Computed values

When Cd2MgZnTe4 (space group P2221) (2:2 superlattice) is calculated with DFT-PBEsol, the average distance from Mg to its 4 nearest neighbors is 2.771 Å. When MgHg2Se3 (space group C2) is calculated with DFT-PBEsol, the average distance from Mg to its 4 nearest neighbors is 2.652 Å.